GGA-PBEsol run on TaVIr6Al4 (I4/mmm), +2.4% uniaxial strain along [001], other dimensions held finished: density of states within about 0.4 eV of the Fermi energy = 0.389 states/eV per atom, strain-induced change in total energy = 9.028 meV/atom, uniaxial stress (+ tensile, − compressive) = 8.565 GPa
r2SCAN+SOC run on YLu3Al4 intermetallic (Im-3m) finished: density of states within about 0.4 eV of the Fermi energy = 0.403 states/eV per atom, excess enthalpy over a mechanical mixture of Pm-3m YAl and Pm-3m LuAl = 7.604 meV/atom
GGA-PBEsol run on strontium magnesium palladium germanide SrMgPdGe2 (F222) finished: density of states within about 0.4 eV of the Fermi energy = 0.391 states/eV per atom
GGA-PBEsol run on yttrium cobalt germanide YCoGe (P4/nmm) finished: density of states within about 0.4 eV of the Fermi energy = 0.905 states/eV per atom, frequency of the highest optical mode at Γ in the computed cell = 260.1 cm⁻¹